DFT results

PaNi (space group Cmcm); PBEsol; ρ_el-ph (T = 300 K, lowest-resistivity direction): 19.73 μΩ cm; resistivity anisotropy ρ_max/ρ_min: 1.52; phonon contribution to the electrical resistivity at 77 K (Ziman formula): 4.87 μΩ cm; temperature coefficient of the phonon-limited resistivity at 300 K: 0.34 % per K; electron mean free time in the Drude model at 300 K: 8.9 fs; Drude plasma frequency ω_p from PBEsol: 4.87 eV
Rb2Zn3GaP4 (space group C222); r²SCAN; D_calc: 4.09 g/cm³; E_compound − E_competing phases: 51 meV atom⁻¹; cohesion energy: 2.68 eV atom⁻¹; DOS(E_F): 0.27 per eV per atom